DFT results

At the HSE06 on r2SCAN+rVV10 geometries level, wurtzite-structure Al$_{0.67}$Sc$_{0.33}$N with 16.7% of its cation sites occupied by Ga ((0001) film at +3% biaxial strain, one quasi-random Al24Sc16Ga8N48 cell) (remark: this method missed its lab check) shows a theoretical band-gap energy (counting any defect levels) of 3.82 eV.

At the r2SCAN level, non-polar orthorhombic (Pbcn) Hf0.5Zr0.5O2 with Ti on 6.25% of the cation sites (clamped to the polar phase's (001) plane at -3% biaxial strain, in its own lowest orientation, one quasi-random Hf15Zr15Ti2O64 cell) (remark: not checked against measurements) shows a theoretical band-gap energy (counting any defect levels) of 4.01 eV.

According to HSE06 on r2SCAN+rVV10 geometries, HfO$_2$ in the tetragonal P42/nmc structure with Ca replacing 3.12% of the cations, charge-balanced by vacancies on 1.56% of the O sites (clamped to the polar phase's (001) plane at 0% biaxial strain, in its own lowest orientation, one quasi-random Hf31CaO63 cell) (remark: not checked against measurements) has a theoretical band-gap energy (counting any defect levels) of 5.80 eV.

According to HSE06 on r2SCAN+rVV10 geometries, polar orthorhombic (Pca21) Hf0.5Zr0.5O2 with Mg on 3.12% of the cation sites and compensating vacancies on 1.56% of the O sites ((111) film at +2% biaxial strain, one quasi-random Zr16Hf15MgO63 cell, uniform polarization reversal through the tetragonal structure) has a theoretical band-gap energy (at the transition state) of 5.60 eV.

At the HSE06 level, wurtzite-type Al$_{0.75}$Sc$_{0.25}$N containing Hf at 12.5% of cation sites and charge-balancing cation vacancies at 4.17% of cation sites (stress-free, one quasi-random Al28Sc12Hf6N48 cell) (remark: this method missed its lab check) shows a theoretical band-gap energy (counting any defect levels) of 3.77 eV.

According to HSE06 on r2SCAN+rVV10 geometries, HfO$_2$ in the tetragonal P42/nmc structure with Sr replacing 6.25% of the cations, charge-balanced by vacancies on 3.12% of the O sites (clamped to the polar phase's (111) plane at 0% biaxial strain, in its own lowest orientation, one quasi-random Hf30Sr2O62 cell) (remark: not checked against measurements; the tetragonal cell is distorted, and is tetragonal only on average) has a theoretical band-gap energy (counting any defect levels) of 5.89 eV.

According to HSE06 on r2SCAN+rVV10 geometries, zinc blende Ga0.75Sc0.25N with B on 8.33% of the cation sites (stress-free, one quasi-random Ga32Sc12B4N48 cell) (remark: this method missed its lab check) has a theoretical band-gap energy (counting any defect levels) of 3.05 eV.

According to HSE06 on r2SCAN+rVV10 geometries, a 4-layer stack of H-MoTe2 in AbA BcB AbA BaB stacking (sites lettered from the bottom, anions in capitals) (remark: not checked against measurements) has a theoretical band-gap energy of 1.34 eV.

According to HSE06 on r2SCAN+rVV10 geometries, ZrO$_2$, polar orthorhombic phase (Pca21) ((111) film at -3% biaxial strain, uniform polarization reversal through the tetragonal structure) (remark: the tetragonal structure is distorted) has a theoretical band-gap energy (at the transition state) of 5.69 eV.

At the HSE06 on r2SCAN+rVV10 geometries level, Y-doped brookite TiO$_2$ (2 Y on Ti sites and 1 oxygen vacancy per 8 f.u.) (lowest arrangement found, stress-free, space group P-1) (remark: not checked against measurements; the brookite cell is partly reconstructed; the brookite cell's phonons weren't tested) shows a theoretical band-gap energy of 4.27 eV.

At the HSE06 on r2SCAN+rVV10 geometries level, In-doped layered hexagonal Al$_{0.67}$Sc$_{0.33}$N (16.7% of cation sites, layers held flat) (stress-free, one quasi-random Al24Sc16In8N48 cell) (remark: this method missed its lab check) shows a theoretical band-gap energy (counting any defect levels) of 3.00 eV.

According to r2SCAN+rVV10, a bilayer of WSSe (S-W-Se from the bottom) on MoSe2 in AbA BcB stacking (sites lettered from the bottom, anions in capitals, strained to a common lattice) (remark: not checked against measurements) has a theoretical band-gap energy of 1.12 eV.

According to HSE06 on r2SCAN+rVV10 geometries, the 180° domain wall on (11-20) in wurtzite ZnS (the armchair inversion boundary) (remark: not checked against measurements; small changes of the gap are unreliable) has a theoretical band-gap energy (of a single domain, on the supercell's k-mesh) of 3.35 eV, a theoretical band-gap energy (with the walls, on the supercell's k-mesh) of 3.39 eV, an E$_{VBM}$ − E$_{VBM}$(single domain) of 0.00 eV and an E$_c$ − E$_c$(single domain) of 0.04 eV.

At the HSE06 on r2SCAN+rVV10 geometries level, a parallel bilayer of ZrSe2 on GaSe in AbbA CaB stacking (sites lettered from the bottom, anions in capitals, strained to a common lattice) (remark: not checked against measurements) shows a theoretical band-gap energy of 1.10 eV.

At the HSE06 level, HfO$_2$ (polar orthorhombic Pca2₁) doped with In on 18.8% of the cation sublattice and charge-balanced by vacancies on 4.69% of O sites (stress-free, one quasi-random Hf26In6O61 cell) (remark: not checked against measurements; the polar phase is strongly distorted) shows a theoretical band-gap energy (counting any defect levels) of 4.53 eV.

At the PBEsol level, an anatase cell of 8 TiO$_2$ units with 1 of its titanium atoms replaced by tin ((101) film at -2% biaxial strain, space group Cm) (remark: not checked against measurements) shows a theoretical band-gap energy of 2.20 eV.

At the r2SCAN+rVV10 level, monoclinic (P21/c) ZrO2 with uncompensated vacancies on 4.69% of the O sites (stress-free, Zr32O61 cell) (remark: not checked against measurements) shows a theoretical band-gap energy (counting any defect levels) of 0.90 eV.

According to HSE06 on r2SCAN+rVV10 geometries, HfO$_2$ (polar orthorhombic, Pca2_1) co-doped with Gd on 3.12% and Sc on 3.12% of cation sites, with charge-compensating vacancies on 1.56% of the O sublattice (stress-free, one quasi-random Hf30GdScO63 cell, uniform polarization reversal with the polar and spacer layers swapping roles) (remark: another path to the same state is lower; 4f levels left out) has a theoretical band-gap energy (at the transition state) of 5.34 eV.

At the HSE06 on r2SCAN+rVV10 geometries level, rock salt-type GaN:Zn,Si (16.7% Zn, 16.7% Si, relative to all cations) (stress-free, one quasi-random Ga32Zn8Si8N48 cell) (remark: this method missed its lab check) shows a theoretical band-gap energy (counting any defect levels) of 1.88 eV.

At the HSE06 on r2SCAN+rVV10 geometries level, α-PbO2-type TiO2 with 1 Ca for Ti and 1 O vacancy in 12 formula units (lowest arrangement found, stress-free, space group P1) (remark: not checked against measurements; the α-PbO2-type cell is partly reconstructed; the α-PbO2-type cell's phonons weren't tested) shows a theoretical band-gap energy of 4.08 eV.

According to HSE06 on r2SCAN+rVV10 geometries, the P21/c monoclinic phase of Hf$_{0.5}$Zr$_{0.5}$O$_2$ with La dopants at 12.5% of cation sites and charge-neutralizing O vacancies at 3.12% of sites (stress-free, one quasi-random Hf14Zr14La4O62 cell) (remark: not checked against measurements) has a theoretical band-gap energy (counting any defect levels) of 5.16 eV.

According to HSE06, P42/nmc Hf$_{0.5}$Zr$_{0.5}$O$_2$ containing 12.5 cation% Al, 6.25 cation% Si and compensating vacancies on 3.12% of O sites (stress-free, one quasi-random Hf13Zr13Al4Si2O62 cell) (remark: not checked against measurements; the tetragonal cell is distorted, and is tetragonal only on average) has a theoretical band-gap energy (counting any defect levels) of 5.76 eV.

According to r2SCAN+rVV10, Zn-Nb co-doped wurtzite GaN with 4.17% Zn and 2.08% Nb on the cation sites (stress-free, one quasi-random Ga45Zn2NbN48 cell) (remark: the same calculation in HSE06 missed its lab check) has a theoretical band-gap energy (counting any defect levels) of 2.14 eV.

According to r2SCAN, the P21/c monoclinic phase of Hf$_{0.5}$Zr$_{0.5}$O$_2$ with Y dopants at 6.25% of cation sites and charge-neutralizing O vacancies at 1.56% of sites (stress-free, one quasi-random Hf15Zr15Y2O63 cell) (remark: not checked against measurements) has a theoretical band-gap energy (counting any defect levels) of 4.19 eV.

According to LDA, non-polar orthorhombic (Pbcn) HfO2 with Nb on 3.12% of the cation sites and N on 1.56% of the anion sites (stress-free, one quasi-random Hf31NbO63N cell) (remark: not checked against measurements) has a theoretical band-gap energy (counting any defect levels) of 3.50 eV.

According to DD-PBE0 on r2SCAN+rVV10 geometries, the anatase polymorph of TiO$_2$ with 1 Ga and 1 V incorporated substitutionally at Ti sites for every 8 formula units (lowest arrangement found, stress-free, space group P-42m) (remark: not checked against measurements) has a theoretical band-gap energy of 3.28 eV.

At the HSE06 on r2SCAN+rVV10 geometries level, wurtzite-structure GaN with 8.33% of its cation sites occupied by La ((0001) film at +3% biaxial strain, one quasi-random Ga44La4N48 cell, uniform polarization reversal through the layered hexagonal structure) shows a theoretical band-gap energy (at the transition state) of 2.55 eV.

According to HSE06 on r2SCAN+rVV10 geometries, antipolar orthorhombic (Pbca) HfO2 with Si on 6.25% of the cation sites (clamped to the polar phase's (001) plane at -3% biaxial strain, in its own lowest orientation, one quasi-random Hf30Si2O64 cell) (remark: not checked against measurements) has a theoretical band-gap energy (counting any defect levels) of 5.55 eV.

At the LDA level, Mg-Ta co-doped wurtzite AlN with 25% Mg and 12.5% Ta on the cation sites ((0001) film at +1% biaxial strain, one quasi-random Al30Mg12Ta6N48 cell) (remark: the same calculation in HSE06 missed its lab check) shows a theoretical band-gap energy (counting any defect levels) of 1.65 eV.

At the HSE06 on r2SCAN+rVV10 geometries level, ZrO$_2$ (polar orthorhombic Pca2₁) doped with Co on 6.25% of the cation sublattice and charge-balanced by vacancies on 3.12% of O sites (stress-free, one quasi-random Zr30Co2O62 cell, uniform polarization reversal with oxygen crossing the cation planes, through Pbcm) shows a theoretical band-gap energy (at the transition state) of 3.92 eV.

According to HSE06 on r2SCAN+rVV10 geometries, monoclinic (P21/c) HfO2 with Y on 3.12% of the cation sites and F on 1.56% of the anion sites (stress-free, one quasi-random Hf31YO63F cell) (remark: not checked against measurements) has a theoretical band-gap energy (counting any defect levels) of 5.73 eV.

According to LDA, tetragonal (P42/nmc) ZrO2 with Ce on 6.25% of the cation sites (clamped to the polar phase's (001) plane at +1% biaxial strain, in its own lowest orientation, one quasi-random Zr30Ce2O64 cell) (remark: not checked against measurements) has a theoretical band-gap energy (counting any defect levels) of 2.43 eV.